DFT results

Within BEEF-vdW, a neutral missing antimony atom (VSb) (site 1 of 2) in ordered GaAs$_{0.25}$Sb$_{0.75}$ (space group P$\bar{4}$m2, tetragonal) (32 atoms per supercell, pure elements as reference) (remark: doubtful: it includes the strain energy of another functional's geometry) is found to have a formation energy of 2.13 eV.

A film with its surfaces parallel to the (0001) planes of CoNi$_{2}$ (thickness ≈ 12 Å, indexed as {111} in the underlying cubic cell, Pt substituted for the outermost Ni) was studied in PBEsol+SOC, where its density of states within about 0.2 eV of the Fermi level equals 1.135 states/eV per atom, its largest spin moment on one atom equals 1.767 μB and its largest orbital moment on one atom, in size equals 0.081 μB.

A mercury dopant on a gallium site (HgGa) in Cr$_{3}$GaN (space group R$\bar{3}$m, rhombohedral) (1/7 substitution) was studied in mBEEF (remark: doubtful: it includes the strain energy of another functional's geometry), where its substitution energy equals 1.41 eV.

Within r2SCAN meta-GGA, a lead dopant on a titanium site (PbTi) in Ti$_{2}$AlC MAX phase (1/16 substitution) is found to have a substitution energy of 5.04 eV.

Within PBEsol+DMFT, CrAu$_{3}$ (space group I4/mmm, tetragonal) is found to have a largest lasting moment of a d shell in the paramagnet of 4.449 μB and a largest instantaneous moment of a d shell of 4.517 μB.

Within GGA-PBEsol, Sn$_{2}$Si$_{5}$ (space group C2/m, monoclinic) is found to have an elastic Debye temperature of 397.1 K.

A neutral Bi-on-Sr antisite (site 3 of 3) in Sr7Bi3O2 (space group I4/mmm) (24-atom cell, from the pure elements) was studied in r2SCAN+D4, where its formation energy equals 1.96 eV.

Within HSE06 hybrid DFT, a neutral missing tin atom (VSn) (site 1 of 2) in CaSn$_{2}$Bi$_{2}$ (space group Cmcm, orthorhombic) (simulation box of 30 atoms) is found to have a density of states within about 0.4 eV of the Fermi level of 0.409 states/eV per atom.

Within r2SCAN meta-GGA, Ge$_{2}$Te$_{3}$ (space group R$\bar{3}$m, rhombohedral) is found to have a volume of 28.3 Å³/atom.

Within HSE06 hybrid DFT, Cu$_{3}$Al (space group P6$_{3}$/mmc, hexagonal) is found to have a density of states within about 0.4 eV of the Fermi level of 0.243 states/eV per atom.

A magnesium dopant on a tin site (MgSn) (site 1 of 2) in Au$_{3}$In$_{4}$Sn$_{2}$ (space group P3m1, trigonal) (1/8 substitution) was studied in MACE-MPA-0 (machine-learned potential), where its substitution energy equals -0.66 eV.

Within r2SCAN+D3(BJ), HfSnS$_{3}$Te (space group Cm, monoclinic) is found to have a density of states within about 0.4 eV of the Fermi level of 0.075 states/eV per atom.

Within HISS, a (100)-oriented Ba$_{4}$SbTe$_{2}$Br surface (space group I4/mmm, tetragonal) (3.4-Å-thick slab) is found to have a calculated smallest direct gap of 1.461 eV.

Within GGA-PBEsol, a neutral missing germanium atom (VGe) in Cs$_{2}$GeAs$_{2}$ (space group Ibam, orthorhombic) (simulation box of 30 atoms) (remark: doubtful: the moment doesn't fit the electron count, so bands are partly filled on this k-mesh) is found to have a calculated widest gap near the Fermi level of 0.415 eV and a calculated gap between filled and empty levels of 0.000 eV.

Within rev-vdW-DF2, neutral boron at an interstitial site ($\mathrm{B_{i}}$) in RuIr$_{6}$Ga (space group P4/mmm, tetragonal) (32 atoms per supercell, pure elements as reference) (remark: doubtful: it includes the strain energy of another functional's geometry) is found to have a formation energy of 0.61 eV.

Within HISS, YIr2P2 (space group P4/nmm) is found to have a density of states within about 0.2 eV of the Fermi level of 0.239 states/eV per atom.

Within BEEF-vdW, an aluminum dopant on an indium site (AlIn) in Pd$_{4}$In$_{3}$ (space group R$\bar{3}$, rhombohedral) (1/12 substitution) (remark: doubtful: it includes the strain energy of another functional's geometry) is found to have a substitution energy of -0.66 eV.

A scandium dopant on a tungsten site (ScW) in orthorhombic WP$_{2}$ (1/12 substitution) was studied in MACE-MPA-0 (machine-learned potential), where its substitution energy equals -0.45 eV.

The (100) surface of InAu3Sn (space group Pmmn) (7.4 Å film) was studied in MS1, where its density of states within about 0.2 eV of the Fermi level equals 0.380 states/eV per atom.

Within PBEsol+D3, Al$_{2}$GeO$_{5}$ (space group Cmcm, orthorhombic) (remark: doubtful: it includes the strain energy of another functional's geometry) is found to have a formation energy of -2.58 eV/atom.

A gallium dopant on a cadmium site (GaCd) (site 3 of 3) in MgCd$_{6}$Te$_{7}$ (space group Cm, monoclinic) (1/12 substitution) was studied in MACE-MPA-0 (machine-learned potential), where its substitution energy equals 0.79 eV.

CaCu$_{3}$Ge$_{4}$O$_{12}$ (space group Im$\bar{3}$, cubic) was studied in B3LYP, where its Poisson's ratio (Hill average) equals 0.247, its longitudinal speed of sound in a polycrystal equals 8.011 km/s, its transverse speed of sound in a polycrystal equals 4.644 km/s and its elastic Debye temperature equals 720.6 K.

a (11$\bar{2}$0)-oriented Ga$_{5}$N$_{2}$P$_{2}$Sb surface (space group R3m, rhombohedral) (7.3-Å-thick slab) was studied in BEEF-vdW, where its calculated band gap equals 0.19 eV.

a (110)-oriented Ra$_{2}$PbTeO$_{6}$ surface (space group Fm$\bar{3}$m, cubic) (12.3-Å-thick slab) was studied in MS-B86bl, where its electron affinity equals 2.72 eV.

A neutral Ba vacancy (site 1 of 3) in Ba5Ga2Sb (space group Fmmm) (32-atom cell) was studied in DFT-LDA, where its density of states within about 0.4 eV of the Fermi level equals 0.848 states/eV per atom.

Within HSE06 hybrid DFT, neutral carbon at an interstitial site ($\mathrm{C_{i}}$) in LuFe$_{4}$Al$_{8}$ (space group I4/mmm, tetragonal) (26 atoms per supercell, pure elements as reference) (remark: doubtful: it includes the strain energy of another functional's geometry) is found to have a formation energy of 2.74 eV.

Within HSE06 hybrid DFT, a sodium dopant on a zinc site (NaZn) in chalcopyrite ZnSnAs$_{2}$ (1/8 substitution) is found to have a calculated widest gap near the Fermi level of 0.396 eV, a calculated gap between filled and empty levels of 0.000 eV and a largest spin moment on one atom of 0.111 μB. In experiments on undoped ZnSnAs2 (I-42d), the band gap is 0.7 eV.

A neutral Mg-on-Y antisite in Mg3Y3IrPt2 (space group P31m) (27-atom cell) was studied in r2SCAN meta-GGA, where its density of states within about 0.4 eV of the Fermi level equals 0.574 states/eV per atom.

Within GGA-PBEsol, Ir10CoNi (space group Cm) is found to have a magnetic moment of 0.18 μB/atom.

Within r2SCAN meta-GGA, a (11$\bar{2}$0)-oriented LiNbO3-type MgTiO$_{3}$ surface (7.6-Å-thick slab) is found to have an ionization potential of 7.26 eV.

A neutral La vacancy (site 1 of 3) in La3InO3 (space group C2/m) (28-atom cell, from the pure elements) was studied in GGA-PBEsol (remark: doubtful: it relaxed to a cell whose proportions differ from the given one's by over 8%), where its formation energy equals 2.89 eV.

The (10-10) surface of Ti3TaNb2Ru6 (space group P-3m1) (7.6 Å film) was studied in GGA-PBEsol, where its work function equals 3.92 eV.